Simulation summary

cyclo[CH(O)CHCHCHCHCH]_ad + O_ad → cyclo[CCHCH(O)CHCHCH]_ad + OH_ad on the (0001) surface of Ru was studied in rev-vdW-DF2, where its carbon-hydrogen distance in the activated complex (bond being broken) equals 1.56 Å, its H-O bond length in the transition state (forming bond) equals 1.18 Å, its magnitude of the TS imaginary frequency with the slab atoms held fixed equals 1295 cm^-1, its Bader charge on the adsorbate in the transition state (net) equals -1.56 e and its ΔZPE‡ (forward) equals -0.17 eV.
Within rev-vdW-DF2, cyclo[C(CH)CHCHCHCH]_ad + O_ad → cyclo[C(C)CHCHCHCH]_ad + OH_ad on the (211) surface of Rh is found to have a carbon-hydrogen distance in the activated complex (bond being broken) of 1.38 Å, a H-O bond length in the transition state (forming bond) of 1.26 Å, a magnitude of the TS imaginary frequency with the slab atoms held fixed of 1514 cm^-1, a Bader charge on the adsorbate in the transition state (net) of -0.97 e and a ΔZPE‡ (forward) of -0.13 eV.
Within rev-vdW-DF2, CH₄* → CH₃* + H* on Mo(110) precovered with 5.3 × 10¹⁴ CH₃ cm⁻² (periodic surface cell of 1.12 square nanometres) (remark: the barrier may be too high, as the path starts above the reactants' lowest state) is found to have a carbon-hydrogen distance in the activated complex (bond being broken) of 1.50 Å, a magnitude of the TS imaginary frequency with the slab atoms held fixed of 1064 cm^-1, a Bader charge on the adsorbate in the transition state (net) of -0.39 e and a ΔZPE‡ (forward) of -0.14 eV.
Within rev-vdW-DF2, cyclo[CCH(O)CH₂CH₂CCHCH₂CH₂]_ad + O_ad → cyclo[CCH(O)CH₂CH₂CCHCH₂CH]_ad + OH_ad on the (111) surface of Ir is found to have a carbon-hydrogen distance in the activated complex (bond being broken) of 1.42 Å, a H-O bond length in the transition state (forming bond) of 1.47 Å, a magnitude of the TS imaginary frequency with the slab atoms held fixed of 1305 cm^-1, a Bader charge on the adsorbate in the transition state (net) of -1.30 e and a ΔZPE‡ (forward) of -0.14 eV.
CH₃CH₂C(O)CHCHCHCH(a) → CH₃CHC(O)CHCHCHCH(a) + H(a) on the Ni(111) facet was studied in rev-vdW-DF2, where its carbon-hydrogen distance in the activated complex (bond being broken) equals 1.50 Å, its magnitude of the TS imaginary frequency with the slab atoms held fixed equals 770 cm^-1, its Bader charge on the adsorbate in the transition state (net) equals -0.99 e and its ΔZPE‡ (forward) equals -0.15 eV.
CHNH₂* → CNH₂* + H* on Hf/N-terminated HfN(100) was studied in rev-vdW-DF2 (remark: the program warned about an electronic state), where its carbon-hydrogen distance in the activated complex (bond being broken) equals 1.75 Å, its magnitude of the TS imaginary frequency with the slab atoms held fixed equals 814 cm^-1, its Bader charge on the adsorbate in the transition state (net) equals -0.63 e and its ΔZPE‡ (forward) equals -0.14 eV.
CH₃C(CH₂)N(a) → CH₃C(CH)N(a) + H(a) on the W(110) facet was studied in rev-vdW-DF2, where its carbon-hydrogen distance in the activated complex (bond being broken) equals 1.53 Å, its magnitude of the TS imaginary frequency with the slab atoms held fixed equals 1040 cm^-1, its Bader charge on the adsorbate in the transition state (net) equals -1.46 e and its ΔZPE‡ (forward) equals -0.12 eV.
Within rev-vdW-DF2, the elementary step CH₃CC* + * → CH₂CC* + H* on tetragonal MoSi₂(112) with Si termination (remark: the surface itself rearranges) is found to have a carbon-hydrogen distance in the activated complex (bond being broken) of 1.85 Å, a magnitude of the TS imaginary frequency with the slab atoms held fixed of 572 cm^-1, a Bader charge on the adsorbate in the transition state (net) of -2.57 e and a ΔZPE‡ (forward) of -0.16 eV.